AM05 run on Ga8P6AsSb (Cm) finished: cell volume per atom = 21.9 A^3/atom
PBE+D3(BJ) run on ε-InSe (P-6m2), Hg substituting for In (site 2 of 2), 1 in 16 finished: cell parameter a = 4.055 Å, lattice parameter c = 16.33 Å, mean distance between the dopant and its 4 nearest neighbours = 2.721 Å, atomic volume change ΔΩ/Ω0 = -0.871 %
DFT-PBE run on ordered Cs0.5Rb0.5H (P4/mmm) finished: cell volume per atom = 31.2 A^3/atom
DFT-PBEsol run on IrNi3GeSi3 (Pm) finished: cell parameter a = 5.230 Å, b = 3.384 Å, lattice parameter c = 5.784 Å, ∠(a, c) of the conventional cell = 90.35 deg
DFT-PBEsol run on Sc2ZnO4 (Fd-3m) finished: compression modulus = 162 GPa
DFT (LDA) run on Hf2SSe2Te (Pm), two-dimensional (2D) nanosheet, layer count 3 (remark: doubtful) finished: average DOS within approximately ±0.2 eV of the Fermi level = 0.117 states/eV per atom
rigid-ion Morse (force field) run on ordered Mg0.5Zn0.5O (R3m), (11-20) surface, 6.5 Å thick layer finished: surface energy σ = 1.28 J/m2
PET-OMat-S (machine-learned potential) run on SnSi2 (P3m1) finished: ΔHf = 0.16 eV/atom